DFT-r2SCAN gives tetragonal Hf2TiPt4Sb4 (space group I-42m, No. 121) a B/G ratio of 2.42, a longitudinal acoustic velocity of 4.22 km s⁻¹, a shear sound velocity of 2.18 km s⁻¹, an average sound velocity of 2.44 km s⁻¹, a Debye temperature θD of 258 K and a minimum phonon thermal conductivity of 0.60 W/m·K. DFT-r2SCAN predicts that monoclinic Ca2Pt2Sn (space group C2/c, No. 15) (remark: metallic, and in good metals electrons carry most of the heat) has a B/G ratio of 2.35, a longitudinal acoustic velocity of 3.82 km s⁻¹, a shear sound velocity of 1.99 km s⁻¹, an average sound velocity of 2.22 km s⁻¹, a Debye temperature θD of 234 K and a minimum phonon thermal conductivity of 0.54 W/m·K. r²SCAN+rVV10 predicts that orthorhombic AuTlSb (space group Pna2_1, No. 33) (remark: metallic, and in good metals electrons carry most of the heat) has a B/G ratio of 3.36, a longitudinal acoustic velocity of 2.80 km s⁻¹, a shear sound velocity of 1.29 km s⁻¹, an average sound velocity of 1.46 km s⁻¹, a Debye temperature θD of 146 K and a minimum phonon thermal conductivity of 0.34 W/m·K. DFT-r2SCAN predicts that orthorhombic EuAu (space group Pnma, No. 62) (remark: metallic, and in good metals electrons carry most of the heat) has a B/G ratio of 2.51, a longitudinal acoustic velocity of 2.73 km s⁻¹, a shear sound velocity of 1.39 km s⁻¹, an average sound velocity of 1.56 km s⁻¹, a Debye temperature θD of 155 K and a minimum phonon thermal conductivity of 0.34 W/m·K. DFT-r2SCAN gives trigonal EuCd2P2 (space group P-3m1, No. 164) a B/G ratio of 1.60, a longitudinal acoustic velocity of 4.20 km s⁻¹, a shear sound velocity of 2.45 km s⁻¹, an average sound velocity of 2.72 km s⁻¹, a Debye temperature θD of 284 K and a minimum phonon thermal conductivity of 0.62 W/m·K. DFT-r2SCAN predicts that orthorhombic Zr2N2Te (space group Immm, No. 71) has a B/G ratio of 2.28, a longitudinal acoustic velocity of 5.69 km s⁻¹, a shear sound velocity of 3.00 km s⁻¹, an average sound velocity of 3.35 km s⁻¹, a Debye temperature θD of 369 K and a minimum phonon thermal conductivity of 0.89 W/m·K. DFT-r2SCAN predicts that orthorhombic Sr2PdF6 (space group Cmce, No. 64) has a B/G ratio of 2.62, a longitudinal acoustic velocity of 4.82 km s⁻¹, a shear sound velocity of 2.43 km s⁻¹, an average sound velocity of 2.72 km s⁻¹, a Debye temperature θD of 325 K and a minimum phonon thermal conductivity of 0.86 W/m·K. DFT-r2SCAN gives rhombohedral RhIr2Pt (space group R3m, No. 160) (remark: metallic, and in good metals electrons carry most of the heat) a B/G ratio of 1.99, a longitudinal acoustic velocity of 5.22 km s⁻¹, a shear sound velocity of 2.86 km s⁻¹, an average sound velocity of 3.19 km s⁻¹, a Debye temperature θD of 391 K and a minimum phonon thermal conductivity of 1.0 W/m·K. r²SCAN+rVV10 gives orthorhombic Cs2LiVS4 (space group Fddd, No. 70) a B/G ratio of 2.24, a longitudinal acoustic velocity of 2.99 km s⁻¹, a shear sound velocity of 1.58 km s⁻¹, an average sound velocity of 1.77 km s⁻¹, a Debye temperature θD of 169 K and a minimum phonon thermal conductivity of 0.35 W/m·K. DFT-r2SCAN predicts that tetragonal Dy5Au2Bi (space group I4/mcm, No. 140) (remark: metallic, and in good metals electrons carry most of the heat) has a B/G ratio of 2.54, a longitudinal acoustic velocity of 3.05 km s⁻¹, a shear sound velocity of 1.55 km s⁻¹, an average sound velocity of 1.74 km s⁻¹, a Debye temperature θD of 173 K and a minimum phonon thermal conductivity of 0.38 W/m·K. DFT-r2SCAN gives ScNi5Si2 (space group Immm) (remark: metallic, and in good metals electrons carry most of the heat) a B/G ratio of 2.19, a longitudinal acoustic velocity of 6.55 km s⁻¹, a shear sound velocity of 3.49 km s⁻¹, an average sound velocity of 3.90 km s⁻¹, a Debye temperature θD of 501 K and a minimum phonon thermal conductivity of 1.4 W/m·K. DFT-r2SCAN predicts that B8 BeSe has a B/G ratio of 4.33, a longitudinal acoustic velocity of 4.96 km s⁻¹, a shear sound velocity of 2.08 km s⁻¹, an average sound velocity of 2.36 km s⁻¹, a Debye temperature θD of 285 K and a minimum phonon thermal conductivity of 0.84 W/m·K. DFT-r2SCAN gives orthorhombic YbRu2Al10 (space group Cmcm, No. 63) (remark: metallic, and in good metals electrons carry most of the heat) a B/G ratio of 1.60, a longitudinal acoustic velocity of 6.52 km s⁻¹, a shear sound velocity of 3.81 km s⁻¹, an average sound velocity of 4.23 km s⁻¹, a Debye temperature θD of 499 K and a minimum phonon thermal conductivity of 1.2 W/m·K. DFT-r2SCAN predicts that monoclinic La2GaSi2 (space group C2/m, No. 12) (remark: metallic, and in good metals electrons carry most of the heat) has a B/G ratio of 1.50, a longitudinal acoustic velocity of 4.95 km s⁻¹, a shear sound velocity of 2.94 km s⁻¹, an average sound velocity of 3.26 km s⁻¹, a Debye temperature θD of 335 K and a minimum phonon thermal conductivity of 0.72 W/m·K. DFT-r2SCAN predicts that orthorhombic Ca2Au3 (space group Immm, No. 71) (remark: metallic, and in good metals electrons carry most of the heat) has a B/G ratio of 2.87, a longitudinal acoustic velocity of 3.23 km s⁻¹, a shear sound velocity of 1.57 km s⁻¹, an average sound velocity of 1.77 km s⁻¹, a Debye temperature θD of 185 K and a minimum phonon thermal conductivity of 0.44 W/m·K. DFT-r2SCAN predicts that trigonal Ca3Al3TaSi2O14 (space group P321, No. 150) has a B/G ratio of 2.22, a longitudinal acoustic velocity of 6.73 km s⁻¹, a shear sound velocity of 3.57 km s⁻¹, an average sound velocity of 3.99 km s⁻¹, a Debye temperature θD of 521 K and a minimum phonon thermal conductivity of 1.5 W/m·K. DFT-r2SCAN predicts that monoclinic Pd4AuBi (space group C2/m, No. 12) (remark: metallic, and in good metals electrons carry most of the heat) has a B/G ratio of 5.22, a longitudinal acoustic velocity of 3.70 km s⁻¹, a shear sound velocity of 1.45 km s⁻¹, an average sound velocity of 1.64 km s⁻¹, a Debye temperature θD of 190 K and a minimum phonon thermal conductivity of 0.56 W/m·K. DFT-r2SCAN predicts that rhombohedral KCu4As2 (space group R-3m, No. 166) (remark: metallic, and in good metals electrons carry most of the heat) has a B/G ratio of 2.77, a longitudinal acoustic velocity of 3.93 km s⁻¹, a shear sound velocity of 1.94 km s⁻¹, an average sound velocity of 2.18 km s⁻¹, a Debye temperature θD of 248 K and a minimum phonon thermal conductivity of 0.64 W/m·K. r²SCAN+U gives triclinic Mn5Sb(PO4)6 (space group P1, No. 1) a B/G ratio of 2.76, a longitudinal acoustic velocity of 7.34 km s⁻¹, a shear sound velocity of 3.63 km s⁻¹, an average sound velocity of 4.07 km s⁻¹, a Debye temperature θD of 523 K and a minimum phonon thermal conductivity of 1.5 W/m·K. DFT-r2SCAN gives hexagonal HfNi2Zn3 (space group P6/mmm, No. 191) (remark: metallic, and in good metals electrons carry most of the heat) a B/G ratio of 2.15, a longitudinal acoustic velocity of 5.02 km s⁻¹, a shear sound velocity of 2.69 km s⁻¹, an average sound velocity of 3.00 km s⁻¹, a Debye temperature θD of 373 K and a minimum phonon thermal conductivity of 1.0 W/m·K. r²SCAN+U predicts that tetragonal BaSrMn2O5 (space group P4/mmm, No. 123) has a B/G ratio of 1.55, a longitudinal acoustic velocity of 6.50 km s⁻¹, a shear sound velocity of 3.83 km s⁻¹, an average sound velocity of 4.24 km s⁻¹, a Debye temperature θD of 535 K and a minimum phonon thermal conductivity of 1.4 W/m·K. r²SCAN+rVV10 gives 3R-Ta2CS2 (space group R-3m, No. 166) (remark: metallic, and in good metals electrons carry most of the heat) a B/G ratio of 1.59, a longitudinal acoustic velocity of 3.94 km s⁻¹, a shear sound velocity of 2.30 km s⁻¹, an average sound velocity of 2.55 km s⁻¹, a Debye temperature θD of 302 K and a minimum phonon thermal conductivity of 0.75 W/m·K. r²SCAN+rVV10 gives monoclinic BiPS4 (space group P2_1/c, No. 14) a B/G ratio of 2.09, a longitudinal acoustic velocity of 2.88 km s⁻¹, a shear sound velocity of 1.55 km s⁻¹, an average sound velocity of 1.73 km s⁻¹, a Debye temperature θD of 177 K and a minimum phonon thermal conductivity of 0.39 W/m·K. r²SCAN+U gives triclinic MgMn4O4F6 (space group P1, No. 1) a B/G ratio of 2.44, a longitudinal acoustic velocity of 6.01 km s⁻¹, a shear sound velocity of 3.09 km s⁻¹, an average sound velocity of 3.46 km s⁻¹, a Debye temperature θD of 457 K and a minimum phonon thermal conductivity of 1.3 W/m·K.